Calculated properties

crystal & system & method & remark & result \\
\hline
bare Ru(0001) & reaction Ru(C6H6)(chd) → C12H13Ru* + H* (by C-H scission; Ru(C6H6)(chd) = (benzene)(1,3-cyclohexadiene)ruthenium), 1.01 nm² cell, gas at 10 Pa & transition-state theory on optB88-vdW//r2SCAN+rVV10 & r2SCAN+rVV10 missed its lab check on sticking probabilities; crowded by its periodic images; the adsorbed molecule has a nearly broken bond & Arrhenius activation energy of the reaction from the adsorbed state (250 °C) 0.69 eV; log10 of the rate constant of the reaction from the adsorbed state in s⁻¹ (250 °C) 8.2 \\
elementary step CH2CCH* + * → CHCCH* + H* on Rh(211) & - & r2SCAN+rVV10//rev-vdW-DF2 & not checked against measurements; the slab's lower magnetic state isn't used & reaction energy (each species adsorbed separately) -0.15 eV \\
otherwise H-covered Ge(001)-2×1 & reaction AsH3(g) → AsH2* + H* (dissociative adsorption) at the two atoms of one dimer (bare Ge and bare Ge), 2.56 nm² cell & r2SCAN+rVV10 & - & length of the new As-Ge bond in the product 2.44 Å; length of the new H-Ge bond in the product 1.54 Å \\
amorphous In-Ga-Zn oxide (In:Ga:Zn = 1:1:4) & Zn atom (bonded to 5 O; to 6 O without the defect; 2.62 Å from the defect) at an O vacancy holding one H (charge -1; as H on metal; the missing O was bonded to 1 In and 3 Zn; nearest metals Ga at 1.5 Å, In at 1.8 Å, Zn at 2.5 Å, Zn at 2.6 Å and Zn at 3.3 Å) & r2SCAN & such values missed their lab check; a learned potential made the glass; metals trap two of the electrons, and in HSE06 such forms are almost never as stable as charge +1 & quadrupole coupling C_Q of ⁶⁷Zn 19.4 MHz; field-gradient asymmetry η 0.89 \\
amorphous 1:3:2 indium-gallium-zinc oxide & O atom (bonded to 1 In and 2 Ga; to 2 In and 2 Ga without the defect; 2.60 Å from the defect) at an O vacancy holding one H (charge +1; as H on metal; the missing O was bonded to 2 In, 1 Ga and 1 Zn; nearest metals In at 2.1 Å, In at 2.2 Å, Ga at 2.2 Å, Zn at 2.6 Å and Zn at 3.6 Å) & HSE06 on r2SCAN geometries & such values missed their lab check; a learned potential made the glass & quadrupole coupling C_Q of ¹⁷O 5.81 MHz \\
F⁻ coordination to aqueous [CuF3(H2O)]⁻ that releases H2O and forms [CuF4]²⁻ & - & PBE0-D3(BJ)/SMD//B3LYP-D4 with no outer waters & the same calculation in ωB97M-V/SMD missed its lab check; the method's mean absolute error on like measurements is 8.8 log units & log10 of the binding constant at 25 °C 6.8 \\
van der Waals heterostructure of monolayer GaS on polar monolayer Ga2S3 (α-In2Se3 structure) & 1×1 GaS on the octahedral side of a 1×1 polar layer, the latter strained to match with its dipole pointing away from the interface & HSE06 on r2SCAN+rVV10 geometries & not checked against measurements & valence band offset (GaS's edge minus the polar layer's) 0.758 eV; valence band edge of GaS relative to the vacuum below the polar layer -5.051 eV; conduction band offset (GaS's edge minus the polar layer's) 1.169 eV; conduction band edge of GaS relative to the vacuum below the polar layer -1.897 eV \\
gaseous SiF2BrI & name: bromodifluoroiodosilane & ωB97X-D3(BJ) & - & Hirshfeld charge on the Si atom 0.42 e; Hirshfeld charge on each F atom -0.18 e; Hirshfeld charge on the Br atom -0.05 e; Hirshfeld charge on the I atom -0.01 e \\